First-principles data

tetragonal germania, nitrogen-on-oxygen substitution next to a nitrogen-on-oxygen substitution, charge -1, spin 1/2, about C1 symmetry, nucleus: Ge with 2 N at 1.83 to 1.91 Å and 4 O at 1.89 to 2.00 Å, 1.91 Å from the atom with the most spin by HSE06 (remark: the isotropic part lacks core polarization) → ⁷³Ge isotropic HF parameter a 16.7 MHz, b(⁷³Ge) (hyperfine tensor with A∥ = a + 2b) 0.45 MHz
Ge (germanium), tungsten substitutional, at the measured lattice, charge 0, spin 1, about Td symmetry, nucleus: Ge with 4 Ge at 2.45 Å, 4.03 Å from the atom with the most spin, mean of 12 alike by HSE06 (remark: the isotropic part lacks core polarization) → ⁷³Ge isotropic HF parameter a -7.35 MHz, b(⁷³Ge) (hyperfine tensor with A∥ = a + 2b) -0.38 MHz